Task: estimate the LDA result for a parallel bilayer of MoS2 in AbA BcB stacking (under a vertical pressure of 4 GPa, sites lettered from the bottom, anions in capitals) (remark: not checked against measurements).
Answer: VBM relative to the vacuum level above -5.348 eV and energy of the conduction band bottom with the top-side vacuum level set to zero -4.515 eV

Q: What does harmonic transition-state theory on RPBE//rev-vdW-DF2 give for the reaction CHOH* → CH* + OH* on Rh(111)?
A: The log10(k1/s⁻¹), forward step, T = 200 °C is 6.1, the log10(k1/s⁻¹), forward step, T = 300 °C is 7.3, the log10(k1/s⁻¹), forward step, T = 400 °C is 8.1 and the log10(k_rev/s⁻¹) at 300 °C, per site at unit coverages is 4.0.

Task: estimate the transition-state theory on ωB97M-V//r²SCAN+rVV10 result for the reaction O-[C3H9Si]* + Hf(MeCp)2Me2 → O-Hf(MeCp)2Me* + [C3H9Si]Me (Hf(MeCp)2Me2 = dimethylbis(methylcyclopentadienyl)hafnium) at a full inhibitor layer of (dimethylamino)trimethylsilane (bound by SiMe3(NMe2) + H* → SiC3H9* + C2H7N; 2.8 per nm²) on a-SiO2 with a surface OH coverage of 4.1 per nm² (at a gas pressure of 10 Pa, in a 1.45 nm² simulation cell) (remark: not checked against measurements; a higher saddle may lie on the way; one patch of a glass that a learned potential made; the slab has a lower form; with estimated vibrations).
Answer: log10 of the rate constant from the adsorbed state in s⁻¹ at 250 °C -17.3

Q: What does B2GP-PLYP-D3(BJ)//ωB97X-D3(BJ) give for the gas-phase electron-impact dissociative ionization SiBr2I2 + e⁻ → I⁺ + SiBr2I + 2e⁻ (remark: not checked against measurements)?
A: The thermochemical reaction threshold ΔE(0 K) is 13.16 eV.

Task: estimate the DD-r²SCAN result for P on O's site in MgO (Fm-3m) (net spin 1 μB at charge 0 and 0 μB at charge -1) (remark: such values missed their lab check).
Answer: Franck–Condon shift dFC in charge state 0, from the geometry of charge state -1 1.12 eV, SHR in charge state 0, from the geometry of charge state -1 17, accepting-mode phonon energy ħΩ for charge state 0, along the 0/-1 configuration coordinate 58 meV, Franck–Condon shift dFC in charge state -1, from the geometry of charge state 0 1.15 eV, SHR in charge state -1, from the geometry of charge state 0 17 and accepting-mode phonon energy ħΩ for charge state -1, along the 0/-1 configuration coordinate 59 meV

Q: What does RPBE on rescaled r²SCAN geometries give for a freestanding 0.8-nm-diameter nanowire oriented along the [010] direction of orthorhombic nickel monosilicide (No. 62) (14-atom Ni7Si7 repeat unit) (remark: partly reconstructed from the ideal cut; functionals differ widely on its moments; its moments gain little, and may vanish with more k-points)?
A: The DOS at EF is 0.710 states/(eV atom).

Task: estimate the PBEsol ΔSCF on r²SCAN+rVV10 geometries result for a C atom (bonded to 3 F, and to Ru of the surface) of intact adsorbed CF3 on adsorbate-free Ru(0001) (adsorption density 0.99 nm⁻²) (remark: not checked against measurements).
Answer: XPS chemical shift of C 1s vs. C bonded to 4 H in CH4(g) (adsorbate-free surface work function added) 3.77 eV

Task: estimate the optB88-vdW//rev-vdW-DF2 result for the reaction Co(tmeda)Cl2* → CoCl2* + tmeda* on Si-terminated CoSi2(111) (tmeda: tetramethylethylenediamine) (remark: this method puts whole depositions too far uphill).
Answer: ΔE_rxn (species adsorbed separately) -0.90 eV

Task: estimate the harmonic transition-state theory on r²SCAN+rVV10//rev-vdW-DF2 result for SiH3Cl(ads) → SiH3(ads) + Cl(ads) on tetragonal MoSi2(110) (Mo/Si termination) (remark: the same calculation in rev-vdW-DF2 missed its lab check on barriers; it probably has a faster way to split).
Answer: log10(k1/s⁻¹), forward step, T = 200 °C 11.4, log10(k1/s⁻¹), forward step, T = 300 °C 11.6, log10(k1/s⁻¹), forward step, T = 400 °C 11.8, log10(k_rev/s⁻¹) at 300 °C, per site at unit coverages 10.5 and base-10 logarithm of the reactive sticking coefficient at 300 °C 0.0

Q: What does ωB97M-V without VV10//ωB97X-D3(BJ) give for gaseous VO (name: vanadium monoxide)?
A: The μ is 3.73 D.

Q: What does transition-state theory on RPBE give for the Mo monomer on Cu(111) with a quarter of the first-layer atoms replaced by Ta (remark: not checked against measurements; the adatom is metastable, as it's lower once it enters or rearranges the surface; the adatom is partly embedded, or the surface buckles under it; functionals disagree on its spin; the added element's arrangement is assumed; the prefactor is assumed, and may be tenfold off)?
A: The Γex per path for adatom exchange with a surface atom at 25 °C is 31 s⁻¹, the Γex per path for adatom exchange with a surface atom at 100 °C is 7200 s⁻¹, the Γex per path for adatom exchange with a surface atom at 250 °C is 3.9e+06 s⁻¹ and the Γex per path for adatom exchange with a surface atom at 400 °C is 1.4e+08 s⁻¹.

Task: estimate the ωB97M-V/SMD//B3LYP-D4 result for aqueous germanium–germanium bond oxidation in the Ge(GeH3)2(OH)–GeH3 cluster model of Ge with HO2⁻ as the oxidant (one-step oxidation, [etchant] = 1 M, 3 extra explicit H2O) (remark: this method missed its lab check; the change with temperature is unreliable; ωB97M-V's barriers for Ge and SiGe are far above those from measured etch rates).
Answer: Gibbs energy of activation at 80 °C taken as the largest increase from the reactants or any preceding minimum 90.1 kJ/mol and log10 of the Eyring rate constant per bond (s⁻¹) at 80 °C and 1 M etchant -0.5